DFT (r2SCAN) run on amorphous InGaZnO4 (a-InGaZnO4), O atom (bonded to 2 In and 1 Ga; 3.93 Å from the defect) at interstitial H (charge -1; as H on metal; nearest metals Zn at 1.7 Å, In at 1.9 Å, Zn at 2.7 Å, In at 2.9 Å and Ga at 3.3 Å) (remark: not checked against measurements; a learned potential made the glass; usually not the lowest form at this charge; includes a lasting rearrangement of the glass; without the cell's charged background, about 0.2 eV higher per unit of positive charge; with the core hole its sign may differ) finished: initial-state O 1s core-level binding energy shift relative to the O average in the defect-free film = -0.27 eV, initial-state contribution to the O 1s binding energy shift, referenced to the same atom with no defect present = -0.17 eV
DFT (r2SCAN) run on beta-gallium(III) oxide, Tc dopant on a Ga site, gallium site having 6 oxygen neighbours, mean distance 2.00 Å, excess of spin-up over spin-down worth 1 μB at charge +3 and 2 μB at charge +2, charge +3 relaxed to a metastable form (remark: one charge would lose its carrier to a band; the host also self-traps holes; such energies were too low in their lab check) finished: E_abs for hole photoemission to the valence band from q = +3 (vertical) = 0.52 eV
r2SCAN+rVV10 run on isolated Ru atom on substrate-free single-layer h-BN with a 21.8° misorientation tilt boundary of pentagons and heptagons having homonuclear B-B bonds, adatom binding site reached from the lower side (remark: this method missed its lab check) finished: signed height from the midplane of the layer, positive above = -1.57 Å
TASK on r2SCAN geometries run on GaAs (space group F-43m) doped with 6.9×10²⁰ cm⁻³ S occupying 3.12% of the As sublattice, periodically doped with neutral impurities, r2SCAN cell parameters from before doping, excluding SOC (remark: not checked against measurements; the sampled k-points may miss some valleys) finished: E_F relative to the CB edge = 0.683 eV
B2GP-PLYP-D3(BJ)//ωB97X-D3(BJ) run on F⁻ + SiI3⁺ ion-pair channel of gas-phase SiFI3 under electron impact (remark: not checked against measurements) finished: 0 K thermochemical threshold energy = 9.86 eV
PBEsol ΔSCF on r2SCAN+rVV10 geometries run on amorphous Al2O3 with 7.2 F per nm², surface Al atom (bonded to F and 4 O, and to O of the adsorbate; 1.7 Å below the adsorbate-free surface's top heavy atom) beside intact adsorbed H2O, coverage 0.90 per nm² (remark: its lab check passed, but had no case like this; one small patch, and a learned potential made the glass; the surface is metastable, as it has a lower form; a bond of the surface opens) finished: Al 2p3/2 BE shift from the substrate signal = 0.68 eV
PBEsol ΔSCF on r2SCAN geometries run on monoclinic ZrO2 (P21/c), vacancy of O next to a vacancy of O, charge 0, on the O site with 4 Zr at 2.15 to 2.27 Å, atom: Zr with 5 O at 2.04 to 2.22 Å, 2.2 Å from the defect (remark: such values missed their lab check, which had only other elements) finished: Zr 3d BE shift vs. pristine crystal = -1.22 eV
HSE06-D3(BJ)//r2SCAN+rVV10 run on bare GaN(10-10), etch step HBr(g) → Br (on 1 Ga) + H (on 1 N) (HBr splitting its H-Br bond, starting over Ga and N), 0.99 nm² cell finished: calculated E_gap (thin slab, incl. surface states, before reaction) = 2.82 eV, E_HOMO (slab, before reaction, vs. vacuum) = -6.32 eV, lowest unoccupied level of the slab relative to the vacuum level before reaction = -3.50 eV, calculated gap between the highest occupied and lowest unoccupied levels of the thin slab with adsorbed products, including surface states = 2.89 eV
optB88-vdW//rev-vdW-DF2 run on surface reaction SiClOCH3_ads → CH3O_ads + SiCl_ads on TaSi2(10-12), Si termination (remark: the same calculation in rev-vdW-DF2 missed its lab check) finished: E_TS − E_IS, with the adsorbed reactant as initial state = 0.05 eV
ωB97M-V//ωB97X-D3(BJ) run on the gas-phase dissociative electron attachment e⁻ + MgBr(NH2) → Mg(NH2) + Br⁻ (remark: not checked against measurements) finished: 0 K thermochemical threshold energy = 1.02 eV
r2SCAN+rVV10 run on amorphous SiO2 with 4.1 OH per nm², carrying the product of O-H* + MoOF4 → O-MoOF3* + HF, reaction MoOF3* + H2 → MoHOF2* + HF, 1.45 nm² cell (remark: one patch of a glass that a learned potential made; the slab has a lower form) finished: d_TS(H–F) of the bond formed in the reaction = 1.21 Å, d_TS(Mo–H) of the bond formed in the reaction = 1.88 Å, interatomic H–H distance at the TS for a bond that breaks = 0.94 Å, Mo–F separation at the saddle point for the bond that breaks = 2.15 Å, lower bound on the saddle-point imaginary frequency = 688 cm-1, zero-point energy correction to the transition-state energy relative to the separated reactants = 0.12 eV
binary-encounter-Bethe (BEB) theory on Hartree-Fock orbitals with an ωB97M-V threshold run on gaseous CdCl, name: cadmium monochloride (remark: not checked against measurements) finished: peak electron-impact total ionization cross section (TICS) = 7.74 Å², electron kinetic energy at the ionisation cross-section peak (E_peak) = 70 eV
hybrid DFT (HSE06) run on amorphous indium gallium oxide (2:1 In:Ga) with one O replaced by N, O site with d(O–Ga) = 1.83 Å and d(O–In) = 2.03, 2.11 Å in the defect-free cell (remark: a learned potential made the glass; not checked against measurements, and a related check on crystals missed; one site in one model) finished: transition level ε(+/−) measured from the VBM = 2.07 eV
DD-PBE0 run on oxygen interstitial (O_i) in a-In-Ga-Zn-O with In:Ga:Zn = 4:2:3, at a site where it rests at charge 0 as a peroxide ion, with O bonded to Ga at 1.96 Å, In at 2.19 Å, and O bonded to In at 2.09 Å, Zn at 2.19 Å, In at 2.64 Å (remark: a learned potential made the glass; not checked against measurements, and a related check on crystals missed; a single hole may be bound too weakly; one site in one model; includes a lasting rearrangement of the glass) finished: effective correlation energy U = -0.10 eV
DD-r2SCAN run on diamond cubic Si, (V_Si–V_Si) defect complex, ground-state configuration in each charge state (remark: the spin is unsure) finished: transition level ε(+/0) measured from the VBM = 0.15 eV, dε(+1/0)/dP, referenced to the VBM = -23 meV/GPa, linear pressure coefficient of E_CBM − ε(+1/0) = 6 meV/GPa
DFT (r2SCAN) run on Mo (Im-3m), free-standing 1.26 nm diameter [100] nanowire, 25 atoms per repeat finished: average bond length change upon relaxation from the ideal cut = -1.9 %, largest center-to-center distance between atoms across the nanowire = 12.0 Å